gaseous Mo(NMe2)2, name: bis(dimethylamido)molybdenum
functional: B2GP-PLYP-D3(BJ)//ωB97X-D3(BJ)
remark: not checked against measurements; spin-contaminated
vertical ionization energy: 6.68 eV
vertical electron affinity: 0.24 eV
adiabatic electron affinity: 0.41 eV
anion vertical detachment energy: 0.41 eV

gaseous MoCl3(PMe3)2, name: trichlorobis(trimethylphosphine)molybdenum
functional: ωB97M-V//ωB97X-D3(BJ)
remark: not checked against measurements
vertical ionization energy: 6.94 eV
adiabatic ionization energy: 6.10 eV
vertical electron affinity: 1.33 eV
adiabatic electron affinity: 1.76 eV
anion vertical detachment energy: 2.14 eV

gaseous P(NMe2), name: (dimethylamido)phosphorus
functional: ωB97M-V//ωB97X-D3(BJ)
remark: not checked against measurements
vertical ionization energy: 6.95 eV
adiabatic ionization energy: 6.88 eV
vertical electron affinity: 0.39 eV
adiabatic electron affinity: 0.57 eV
anion vertical detachment energy: 0.80 eV

gaseous SeHMe, name: hydrido(methyl)selenium
functional: B2GP-PLYP-D3(BJ)//ωB97X-D3(BJ)
vertical ionization energy: 8.91 eV

gaseous ICl3, name: iodine trichloride
functional: r2SCAN-D4//ωB97X-D3(BJ)
remark: not checked against measurements
vertical ionization energy: 9.87 eV
adiabatic ionization energy (the cation is rearranged): 9.57 eV
vertical electron affinity: 2.48 eV
adiabatic electron affinity: 3.83 eV
anion vertical detachment energy: 4.31 eV

gaseous HfMeF, name: fluoro(methyl)hafnium
functional: PBE0-D3(BJ)//ωB97X-D3(BJ)
remark: not checked against measurements; the spin-orbit correction may lower a closed shell slightly too much
vertical ionization energy: 6.99 eV
adiabatic ionization energy: 6.75 eV
vertical electron affinity: 0.62 eV
adiabatic electron affinity: 0.66 eV

gaseous GaMe2(NiPr2), name: (diisopropylamido)dimethylgallium
functional: PBE0-D3(BJ)//ωB97X-D3(BJ)
vertical ionization energy: 7.43 eV

gaseous InCl3(PMe3), name: trichloro(trimethylphosphine)indium
functional: B2GP-PLYP-D3(BJ)//ωB97X-D3(BJ)
remark: not checked against measurements
vertical ionization energy: 9.85 eV
adiabatic ionization energy (the cation is in loosely held pieces): 8.89 eV
adiabatic electron affinity: 1.29 eV
anion vertical detachment energy: 2.68 eV

gaseous In(tBu)3, name: tris(tert-butyl)indium
functional: PBE0-D3(BJ)//ωB97X-D3(BJ)
remark: not checked against measurements
vertical ionization energy: 7.28 eV
adiabatic ionization energy: 6.57 eV
adiabatic electron affinity: 0.67 eV
anion vertical detachment energy: 1.21 eV

gaseous NHBr2, name: dibromoamine
functional: r2SCAN-D4//ωB97X-D3(BJ)
remark: this method's mean absolute error is over its lab check's limit
vertical ionization energy: 9.54 eV

gaseous InMe3, name: trimethylindium (TMIn)
functional: ωB97M-V//ωB97X-D3(BJ)
remark: not checked against measurements
vertical ionization energy: 9.08 eV
adiabatic ionization energy: 8.06 eV
adiabatic electron affinity: 0.21 eV
anion vertical detachment energy: 0.94 eV

gaseous BiF2, name: bismuth difluoride
functional: r2SCAN-D4//ωB97X-D3(BJ)
remark: not checked against measurements
vertical ionization energy: 8.80 eV
adiabatic ionization energy: 8.73 eV
vertical electron affinity: 1.43 eV

gaseous NEt2, name: diethylaminyl radical
functional: B2GP-PLYP-D3(BJ)//ωB97X-D3(BJ)
remark: not checked against measurements
vertical ionization energy: 9.31 eV
adiabatic ionization energy (the cation is rearranged): 5.07 eV
vertical electron affinity: 0.49 eV
anion vertical detachment energy: 0.78 eV

gaseous Sb(OEt)3, name: triethoxoantimony
functional: r2SCAN-D4//ωB97X-D3(BJ)
remark: not checked against measurements
vertical ionization energy: 8.72 eV
adiabatic ionization energy (the cation is rearranged): 8.19 eV
adiabatic electron affinity: 0.40 eV
anion vertical detachment energy: 2.05 eV

gaseous Sb(SH)2, name: bis(sulfanyl)antimony
functional: CCSD(T)//ωB97X-D3(BJ)
remark: not checked against measurements
vertical ionization energy: 7.37 eV
adiabatic ionization energy: 7.29 eV
vertical electron affinity: 1.25 eV
adiabatic electron affinity: 1.87 eV
anion vertical detachment energy: 2.01 eV

gaseous IrO2I, name: iododioxoiridium
functional: ωB97M-V//ωB97X-D3(BJ)
remark: not checked against measurements
vertical ionization energy: 9.81 eV
adiabatic ionization energy: 9.79 eV
adiabatic electron affinity: 2.69 eV